First-principles data

Crystal & Space group & Method & Remark & Result \\
\hline
FrTaN2 & Fd-3m & DFT (r2SCAN) & - & theoretical minimum direct energy gap 2.51 eV; theoretical band gap in the presence of spin-orbit coupling 2.42 eV; theoretical E_g^dir (with SOC) 2.43 eV \\
V2O2F3 & Cc & hybrid DFT (HSE06) & - & theoretical minimum direct energy gap 2.12 eV \\
C4H11NO2 & P2_1/c & hybrid DFT (HSE06) & - & theoretical minimum direct energy gap 6.89 eV; theoretical band gap in the presence of spin-orbit coupling 6.89 eV \\
CaOsBr6 & C2/m & hybrid DFT (HSE06) & - & theoretical minimum direct energy gap 1.51 eV \\
K3LaEr2Se6 & C2/m & hybrid DFT (HSE06) & 4f levels left out & theoretical minimum direct energy gap 3.27 eV \\
H14SiC4N2F6 & P-1 & hybrid DFT (HSE06) & - & theoretical minimum direct energy gap 9.23 eV; theoretical band gap in the presence of spin-orbit coupling 9.23 eV \\
Rb3TlRu2O8 & P-3m1 & hybrid DFT (HSE06) & - & theoretical minimum direct energy gap 2.43 eV \\
C13H15F5OZn & P-1 & hybrid DFT (HSE06) & - & theoretical minimum direct energy gap 5.50 eV; theoretical band gap in the presence of spin-orbit coupling 5.45 eV \\
NaSm3GeS7 & P6_3 & hybrid DFT (HSE06) & 4f levels left out & theoretical minimum direct energy gap 3.22 eV \\
BaMnAlF7 & C2/c & hybrid DFT (HSE06) & - & theoretical minimum direct energy gap 6.15 eV \\
V3BO6 & Pnma & hybrid DFT (HSE06) & - & theoretical minimum direct energy gap 2.14 eV \\
MgTiPd2Bi2 & I-42d & hybrid DFT (HSE06) & - & theoretical minimum direct energy gap 0.21 eV; theoretical band gap in the presence of spin-orbit coupling 0.27 eV; theoretical E_g^dir (with SOC) 0.27 eV \\
Zn2FeTeO6 & P1 & hybrid DFT (HSE06) & - & theoretical minimum direct energy gap 1.30 eV; theoretical band gap in the presence of spin-orbit coupling 1.30 eV \\
BaRhTaO6 & P312 & hybrid DFT (HSE06) & - & theoretical minimum direct energy gap 1.40 eV \\
Cu2P8Se3Br2 & Pbcm & hybrid DFT (HSE06) & - & theoretical minimum direct energy gap 2.28 eV; theoretical band gap in the presence of spin-orbit coupling 2.19 eV \\
AgVOF4 & P21/c & hybrid DFT (HSE06) & - & theoretical minimum direct energy gap 3.29 eV; theoretical band gap in the presence of spin-orbit coupling 3.22 eV \\
Fr2LiTlBr6 & Fm-3m & r²SCAN+rVV10 & - & theoretical minimum direct energy gap 0.98 eV; theoretical band gap in the presence of spin-orbit coupling 0.90 eV; theoretical E_g^dir (with SOC) 0.90 eV \\
Nb2Se9 & P-1 & hybrid DFT (HSE06) & - & theoretical minimum direct energy gap 1.52 eV; theoretical band gap in the presence of spin-orbit coupling 1.48 eV \\
kyawthuite (bismuth antimonate) & C2/c & GW (G0W0@r²SCAN) & - & theoretical minimum direct energy gap 4.70 eV; VBM quasiparticle weight Z 0.76; QP weight at the CBM 0.82; theoretical band gap in the presence of spin-orbit coupling 4.45 eV; theoretical E_g^dir (with SOC) 4.48 eV \\
PuOF2 & C2/c & hybrid DFT (HSE06) & - & theoretical minimum direct energy gap 2.77 eV \\
Rb2PoBr2Cl4 & I4/m & hybrid DFT (HSE06) & - & theoretical minimum direct energy gap 4.00 eV; theoretical band gap in the presence of spin-orbit coupling 2.62 eV; theoretical E_g^dir (with SOC) 2.98 eV \\
Cs4Pb9 & P2_1/c & DFT (r2SCAN) & - & theoretical minimum direct energy gap 1.18 eV; theoretical band gap in the presence of spin-orbit coupling 0.98 eV \\
CsTiSnCl6 & C2 & hybrid DFT (HSE06) & - & theoretical minimum direct energy gap 2.80 eV; theoretical band gap in the presence of spin-orbit coupling 2.75 eV \\
GaGeSe3 & P-31m & hybrid DFT (HSE06) & - & theoretical minimum direct energy gap 1.63 eV; theoretical band gap in the presence of spin-orbit coupling 1.30 eV \\